First-principles data

When the dissociation of adsorbed HCOOH into adsorbed CHOH and O on O-precovered Mo(110) (6.2 O atoms per nm²) (lateral cell area: 1.12 nm²) is calculated with harmonic transition-state theory on optB88-vdW//rev-vdW-DF2 (remark: the same calculation in rev-vdW-DF2 missed its lab check on clean surfaces' barriers; the barrier may be too high, as the path starts above the reactants' lowest state), the log10 k_fwd (s⁻¹) at 200 °C is 8.8, the log10 k_fwd (s⁻¹) at 300 °C is 9.6 and the log10 k_fwd (s⁻¹) at 400 °C is 10.1.

When Al(CH3)3Cl* + Rh(PF3)2* → Rh(CH3)(PF3)2* + Al(CH3)2Cl* on Rh(100) is calculated with harmonic transition-state theory on optB88-vdW//rev-vdW-DF2 (remark: the same calculation in rev-vdW-DF2 missed its lab check on barriers; a ligand is bound by another atom than usual; only an estimate, as no saddle converged), the lg(kf/s⁻¹) at 200 °C, site-normalised, unit coverages is 7.1, the lg(kf/s⁻¹) at 300 °C, site-normalised, unit coverages is 8.1 and the lg(kf/s⁻¹) at 400 °C, site-normalised, unit coverages is 8.9.

We ran harmonic transition-state theory on r2SCAN+rVV10//rev-vdW-DF2 on O2* splitting into 2 O* on Ru(0001) precovered with 1.3 hfac per nm² (1.59 nm² cell, hfac: hexafluoroacetylacetonate) (remark: the same calculation in rev-vdW-DF2 missed its lab check on clean surfaces' barriers; an adsorbed state may be short-lived; it may split as it lands; no saddle was found on the path) and found that its log10 k_fwd (s⁻¹) at 200 °C is 12.9, its log10 k_fwd (s⁻¹) at 300 °C is 13.0 and its log10 k_fwd (s⁻¹) at 400 °C is 13.1.

We ran harmonic transition-state theory on r2SCAN+rVV10//rev-vdW-DF2 on H2O* → OH* + H* on Ir(211) precovered with 1.8 CH2CHCH2/nm² (lateral cell area: 1.09 nm²) (remark: the same calculation in rev-vdW-DF2 missed its lab check on clean surfaces' barriers) and found that its log10 k_fwd (s⁻¹) at 200 °C is 8.2, its log10 k_fwd (s⁻¹) at 300 °C is 8.9, its log10 k_fwd (s⁻¹) at 400 °C is 9.5 and its base-10 logarithm of the per-site reverse rate constant in s⁻¹ at 300 °C and unit coverages is 1.6.

We ran harmonic transition-state theory on r2SCAN+rVV10//rev-vdW-DF2 on the reaction AlH(Me-amd)* → Al(Me-amd)* + H* on Al-terminated NiAl(100) (Me-amd: N,N'-dimethylacetamidinate) (remark: the same calculation in rev-vdW-DF2 missed its lab check on barriers) and found that its log10 k_fwd (s⁻¹) at 200 °C is 4.5, its log10 k_fwd (s⁻¹) at 300 °C is 6.0, its log10 k_fwd (s⁻¹) at 400 °C is 7.1 and its base-10 logarithm of the per-site reverse rate constant in s⁻¹ at 300 °C and unit coverages is 4.7.